Simulation summary

Formula, Space group, Method, States at the Fermi level [per eV per atom]
Sc₂ZnSi₂, C2/m, r2SCAN, 0.50
Ca3MgAg2, P4/mmm, r2SCAN, 0.80